First-principles data

crystal & system & functional & remark & result \\
\hline
gaseous ClF3 & name: chlorine trifluoride & ωB97M-V//ωB97X-D3(BJ) & - & proportion of Cl 3p character in the extra electron's orbital in the optimised anion structure 61 %; proportion of F 2p character in the extra electron's orbital in the optimised anion structure 37 %; r_rms (added-electron orbital, anion at its optimized geometry) 1.5 Å \\
gas-phase dissociation SiH3(OiPr) → SiH2(OiPr) + H & - & ωB97M-V//ωB97X-D3(BJ) & not checked against measurements & bond dissociation energy at 0 K 3.93 eV \\